Computed values

hexagonal BeNaAs [P63/mmc] was studied in a fit to the RPA's screening (on r²SCAN's bands), where its inverse range of the dielectric screening equals 1.14 Å⁻¹.

Within a fit to the RPA's screening (on r²SCAN's bands), orthorhombic ordered Cd0.5Zn0.5S [Pmc21] is found to have an inverse range of the dielectric screening of 1.25 Å⁻¹.

Within a fit to the RPA's screening (on r²SCAN's bands), orthorhombic lithium borohydride (LiBH4) [Cmc21] is found to have an inverse range of the dielectric screening of 1.22 Å⁻¹.

Within a fit to the RPA's screening (on r²SCAN's bands), tetragonal lithium zinc thiophosphate (LiZnPS4) [I-4] is found to have an inverse range of the dielectric screening of 1.24 Å⁻¹.

monoclinic CdMgK2Br6 [P21/m] was studied in a fit to the RPA's screening (on r²SCAN's bands), where its inverse range of the dielectric screening equals 1.21 Å⁻¹.

Within a fit to the RPA's screening (on r²SCAN's bands), MgBe4TeSe4 [P21] is found to have an inverse range of the dielectric screening of 1.24 Å⁻¹.

rhombohedral HfHgCl6 [R-3] was studied in a fit to the RPA's screening (on r²SCAN's bands), where its inverse range of the dielectric screening equals 1.27 Å⁻¹.

tetragonal AgNaI2 [P4/mmm] was studied in a fit to the RPA's screening (on r²SCAN's bands), where its inverse range of the dielectric screening equals 1.18 Å⁻¹.

tetragonal ordered ZnTe0.75S0.25 [I-42m] was studied in a fit to the RPA's screening (on r²SCAN's bands), where its inverse range of the dielectric screening equals 1.20 Å⁻¹.

Within a fit to the RPA's screening (on r²SCAN's bands), hexagonal CdKAs [P63/mmc] is found to have an inverse range of the dielectric screening of 1.11 Å⁻¹.

Within a fit to the RPA's screening (on r²SCAN's bands), chalcopyrite cadmium silicon arsenide [I-42d] is found to have an inverse range of the dielectric screening of 1.21 Å⁻¹.

monoclinic BiTlO2 [P21/m] was studied in a fit to the RPA's screening (on r²SCAN's bands), where its inverse range of the dielectric screening equals 1.23 Å⁻¹.

orthorhombic InTl2Br3 [Cmcm] was studied in a fit to the RPA's screening (on r²SCAN's bands), where its inverse range of the dielectric screening equals 1.14 Å⁻¹.

Within a fit to the RPA's screening (on r²SCAN's bands), monoclinic InCs3Cl6 [P21/c] is found to have an inverse range of the dielectric screening of 1.22 Å⁻¹.

orthorhombic Zn3H2Cl4 [Fdd2] was studied in a fit to the RPA's screening (on r²SCAN's bands), where its inverse range of the dielectric screening equals 1.19 Å⁻¹.

orthorhombic ordered Ga2Se0.5S2.5 [Pmm2] was studied in a fit to the RPA's screening (on r²SCAN's bands), where its inverse range of the dielectric screening equals 1.25 Å⁻¹.

defect chalcopyrite zinc aluminum selenide was studied in a fit to the RPA's screening (on r²SCAN's bands), where its inverse range of the dielectric screening equals 1.21 Å⁻¹.

monoclinic Rb3BP2 [C2/c] was studied in a fit to the RPA's screening (on r²SCAN's bands), where its inverse range of the dielectric screening equals 1.13 Å⁻¹.

zabuyelite (lithium carbonate) was studied in a fit to the RPA's screening (on r²SCAN's bands), where its inverse range of the dielectric screening equals 1.42 Å⁻¹.

Within a fit to the RPA's screening (on r²SCAN's bands), rhombohedral MgK4H6 [R-3c] is found to have an inverse range of the dielectric screening of 1.17 Å⁻¹.

Within a fit to the RPA's screening (on r²SCAN's bands), demicheleite-(I) (bismuth sulfoiodide) [Pnma] is found to have an inverse range of the dielectric screening of 1.19 Å⁻¹.

monoclinic AlLiSeBr2 [Cc] was studied in a fit to the RPA's screening (on r²SCAN's bands), where its inverse range of the dielectric screening equals 1.16 Å⁻¹.

Within a fit to the RPA's screening (on r²SCAN's bands), rhombohedral TlCs4Br5 [R-3m] is found to have an inverse range of the dielectric screening of 1.20 Å⁻¹.

antiperovskite Sr3SbN [Pm-3m] was studied in a fit to the RPA's screening (on r²SCAN's bands), where its inverse range of the dielectric screening equals 1.19 Å⁻¹.